Computed values

According to DFT (r2SCAN), substitutional B on Si site 1 (2 Ge and 2 Si neighbors) in layer 1 of the a-Ti0.50(Si,Ge)0.50/Si0.5Ge0.5 interface (sample 13) has a volume added by the dopant of -11.2 Å³, an energy left once the dopant is taken out of 0.00011 eV and a volume change left once the dopant is taken out, in size of 0.26 Å³.
At the DFT (r2SCAN) level, Se for Si in plane 1 (site 3, with 6 Ti and 2 Si as neighbours) at a contact of amorphous Ti0.50Si0.50 on Si, sample 11 shows a volume added by the dopant of 3.11 Å³, an energy left once the dopant is taken out of 0.00014 eV and a volume change left once the dopant is taken out, in size of 0.074 Å³.
According to HSE06 (our DFT code, unrelaxed), silicon contacted by amorphous Ti0.50Si0.50 (sample 7) with B in place of Si at site 3 of plane 3 (4 neighboring Si atoms) has a segregation energy from the bulk of -0.58 eV and a shift of the electron barrier of 0.540 eV.
At the CCSD(T) at the basis limit level, the insertion of Al(CH3) into H3Si-SiH2F shows an insertion barrier of 58.48 kJ/mol and a reaction energy of -105.99 kJ/mol.
At the r2SCAN (VASP, unrelaxed, spin orbit: False) level, the indium dopant replacing germanium at site 3 of atomic plane 3 (coordinated by 2 Ge and 2 Si) at the interface between Si0.5Ge0.5 and amorphous Ti0.50(Si,Ge)0.50, sample 10 shows a segregation energy from the bulk of -0.47 eV and a shift of the electron barrier of 0.392 eV.
According to r2SCAN (our DFT code), chemisorbed oxygen on Os/Ir(111) capped with one monolayer of Ir (+4% strain) has a O adsorption energy at 1/4 ML of -1.68 eV and a O adsorption energy from 1/4 to 1/2 ML of -1.26 eV.
At the r2SCAN (VASP, on a learned potential's structure, cutoff ev: 450, grain ang: 13, mesh ang: 32, relaxed ang: 9) level, a Σ13(510) grain boundary in Cu with C in hole 1 and O for its roomy atom and its tight atom taken out shows a segregation energy per defect of -0.83 eV.
According to kinetic Monte Carlo on the mean of r2SCAN and BEEF-vdW, oxygen on a monolayer of Rh on Ir(111), after 30 L of O2 at 400 K has an oxygen coverage of 0.48 ML.
At the r2SCAN (CP2K, on a learned potential's structure, transmission mesh ang: 130) level, the Mo Σ9(221) grain boundary shows a specific resistance of 0.778 fΩ m².
At the HSE06 (VASP, on relaxed structures, arrangements: 3, test path: True) level, C hopping along NH(for O)-Si⁴⁺-NH(for O) at a Si(001)/SiO2 interface, model A (around 4: Si-O-Si 126° and 162°) at -3.1% strain shows a migration barrier of 2.97 eV.
According to r2SCAN (VASP, relaxed), the gallium dopant replacing germanium at site 3 of atomic plane 5 (coordinated by 1 Ge and 3 Si) at the interface between Si0.5Ge0.5 and amorphous Ti0.50(Si,Ge)0.50, sample 4 has a segregation energy from the bulk of -0.26 eV, a shift of the electron barrier of 0.757 eV and a volume added by the dopant of -1.98 Å³.
According to the mean of r2SCAN and BEEF-vdW, O on Cu(111) under +7.5% strain has a O adsorption energy at 1/4 ML of -1.93 eV, a O adsorption energy from 1/4 to 1/2 ML of -0.86 eV, a O adsorption energy from 1/2 to 1 ML of 0.55 eV, a change in work function at 1/4 ML of 0.94 eV and an energy of swapping the top two layers under oxygen of 0.00 eV/atom.
According to kinetic Monte Carlo on the mean of r2SCAN and BEEF-vdW, O/Nb(110) (10 L O2 at 450 K) has an oxygen coverage of 0.51 ML.
According to r2SCAN (CP2K, on a learned potential's structure, mesh ang: 28, transmission mesh ang: 130), a Σ = 9 (114) grain boundary in W with solute S in interstitial void 1 has a specific resistance of 2.084 fΩ m².
According to HSE06 + spin-orbit coupling, Al for Si in plane 1 (site 2, with 3 Ti and 4 Si as neighbours) at a contact of amorphous Ti0.62Si0.38 on Si, sample 2 has a segregation energy from the bulk of -1.94 eV and a shift of the electron barrier of 0.160 eV.
According to PET-MAD (a learned potential, grain ang: 14, relaxed ang: 9), the S-doped Cu Σ13(320) GB (S_i at site 1 + S_Cu at the open site) has a segregation energy per defect of -0.73 eV and an excess volume of 1.78 Å.